Computed values

Crystal  Symmetry  System  Functional  Remark  γ_surf [J/m2]
Al₂InBP₄(11-20) surface  P3m1  5.6 Å film  PBEsol+D3  doubtful: it includes the strain energy of another functional's geometry  0.79